Task: estimate the PBEsol on HSE06 geometries result for a V(Ti) center in rutile titanium dioxide (charge -3, spin 1/2, about C1 symmetry, nucleus: Ti with 6 O at 1.75 to 2.14 Å, 1.98 Å from the atom with the most spin) (remark: this charge is never the stable one; the sign means little, as η is near 1).
Answer: ⁴⁷Ti quadrupolar coupling constant 23.3 MHz

Q: What does CCSD(T)//ωB97X-D3(BJ) give for the dissociation of gaseous Cu(O₂CH) into Cu and O₂CH (remark: not checked against measurements)?
A: The dissociation energy at 0 K is 3.86 eV.

Q: What does r²SCAN on HSE06 geometries give for the (C(Si) + V(O)) complex in α-quartz silica (charge -1, spin 1/2, about C1 symmetry, nucleus: O with 2 Si at 1.60 to 1.62 Å, 2.81 Å from the atom with the most spin) (remark: in a test radical the isotropic part was over 25% off the all-electron value)?
A: The ¹⁷O A_iso is -12.0 MHz and the ¹⁷O anisotropic HFCC A_aniso (A∥ = A_iso + 2A_aniso) is -3.45 MHz.

Q: What does DFT (PBEsol) give for molybdenum in Im3̄m, No. 229 (under a constant hydrostatic pressure of 4 GPa, in shear on (112) along [-1-11], other stresses relaxed, stress and strain counted from the hydrostatic state) (remark: not checked against measurements)?
A: The ideal shear strength (first maximum of the true stress) is 17.0 GPa and the engineering shear strain γ at the ideal shear strength is 17.5 %.

Q: What does transition-state theory on r²SCAN+rVV10 give for the reaction Si-H* + Hf(MeCp)2Me(OMe) → Si-Me* + HfH(MeCp)2(OMe) (Hf(MeCp)2Me(OMe) = methoxo(methyl)bis(methylcyclopentadienyl)hafnium) on H/Si(100)-(2×1) at one H per dimer atom (1.18 nm² cell, gas at 10 Pa) (remark: this method missed its lab check on sticking probabilities; with estimated vibrations)?
A: The base-10 logarithm of the per-site net rate in s⁻¹ at 150 °C, assuming no competing reactions is -12.7, the base-10 logarithm of the per-site net rate in s⁻¹ at 250 °C, assuming no competing reactions is -10.9, the base-10 logarithm of the per-site net rate in s⁻¹ at 350 °C, assuming no competing reactions is -9.6 and the base-10 logarithm of the per-site net rate in s⁻¹ at 450 °C, assuming no competing reactions is -8.6.

Task: estimate the scalar-relativistic LDA result for an isolated pair of neutral Ne and P atoms (lowest electronic state found, head-on collision, by centre-of-mass energy) (remark: not checked against measurements).
Answer: minimum internuclear distance at a collision energy of 1000 eV 0.3487 Å and minimum internuclear distance at a collision energy of 3000 eV 0.2142 Å

Task: estimate the r²SCAN+rVV10 result for monoclinic (P21/c) HfO₂ with La on 6.25% and Si on 3.12% of cation sites and compensating vacancies on 1.56% of O sites (stress-free, one quasi-random Hf29La2SiO63 cell).
Answer: mean La charge state from Bader partitioning, positive for electron loss 2.14 e, mean Hf charge state from Bader partitioning, positive for electron loss 2.72 e, mean Si charge state from Bader partitioning, positive for electron loss 3.31 e and mean O charge state from Bader partitioning, positive for electron loss -1.37 e

Task: estimate the BEEF-vdW on rescaled rev-vdW-DF2 geometries result for N diffusion into the Ru(0001) surface (the most weakly bound atom of an adsorbed layer of 10.5 N atoms/nm² (6 per cell), with the others left on the surface, from its most stable site up to 2.15 Å deep to that 2.15 to 4.3 Å deep) (remark: not checked against measurements).
Answer: overall barrier height excluding zero-point energy 1.57 eV

Task: estimate the r²SCAN+rVV10 result for a bilayer of WSSe (S-W-Se from the bottom) with its upper layer shifted 1/6 of the cell's long diagonal from AbA AbA stacking (sites lettered from the bottom, anions in capitals, AbA BcB is at 1/3) (remark: not checked against measurements).
Answer: energy measured from that of the AbA BcB registry 44.37 meV per unit cell, interlayer distance between facing atomic planes 3.542 Å and Δφ (electrostatic potential in vacuum, above minus below) 1370.2 mV

Task: estimate the hybrid DFT (HSE06) result for an O vacancy near the interface of amorphous HfO2 on amorphous InGaZn4O7 (2.7 Å into the amorphous InGaZn4O7 from interface 1, at a site bonded to 1 Ga + 3 Zn, Fermi level at the VBM of amorphous InGaZn4O7, against O2 molecules) (remark: one site in one model; not checked against measurements).
Answer: E^f (q = +1) 1.71 eV and E^f (q = 0) 3.89 eV

Q: What does DFT (r2SCAN) give for nitrogen incorporated in place of oxygen in an amorphous oxide of In, Ga and Zn in the atomic ratio 3:2:1 (at an O site originally bonded to Ga at 1.85 Å, Ga at 1.97 Å, In at 2.25 Å, In at 2.63 Å) (remark: a learned potential made the glass; not checked against measurements, and a related check on crystals missed; the RPA puts such levels lower in energy; one site in one model; includes a lasting rearrangement of the glass)?
A: The (+1/-1) defect level below the bottom of the conduction band is 1.14 eV.

Task: estimate the PBE0-D3(BJ)/SMD//B3LYP-D4 result for the reaction in water from reactants H₃PO₄ and Si(OH)₂(NHSiH₃)₂ to products SiH₃(NH₂) and Si(OH)₂(NHSiH₃)(OP(O)(OH)₂) (undissociated molecules at 1 mol/L in pure water, no explicit solvent) (remark: checked against only a few measurements).
Answer: ΔrG(25 °C) -29.2 kJ mol⁻¹